Compound & Space group & Case & Method & Vibrational energy ħω of S in the fixed host (lower of two modes across the path) [meV] & Vibrational energy ħω of S in the fixed host (higher of two modes across the path) [meV] \\
\hline
TiAlN$_2$ & I4$_1$/amd & sulfur interstitial migration, kick-out ground state (S substituting for N, the N ejected), highest-energy transition state of the three-dimensional diffusion network, 2 N, 1 Al and 1 Ti neighbours of S, Al atoms pushed off their sites & r2SCAN & 46 & 90 \\